| Compound | Case | Functional | Remark | Result |
|---|---|---|---|---|
| wurtzite Zn0.67Mg0.33O with uncompensated vacancies on 6.25% of the O sites | stress-free, one quasi-random Zn32Mg16O45 cell | r2SCAN+rVV10 | not checked against measurements | lattice constant a 3.209 angstrom; lattice constant c 5.093 angstrom |
| metathesis reaction TiBr$_4$ + Si$_2$H$_6$ → TiHBr$_3$ + SiH$_3$SiH$_2$Br in the gas phase | - | transition-state theory with Eckart tunneling on CCSD(T)//ωB97X-D3(BJ) | not checked against measurements; its basis overbinds saddles with such heavy atoms, so the barrier is probably too low | log10 k$_{HPL}$ at 100 °C (k in cm³/molecule/s) -30.1; log10 k$_{HPL}$ at 200 °C (k in cm³/molecule/s) -26.6; log10 k$_{HPL}$ at 300 °C (k in cm³/molecule/s) -24.3; log10 k$_{HPL}$ at 400 °C (k in cm³/molecule/s) -22.7 |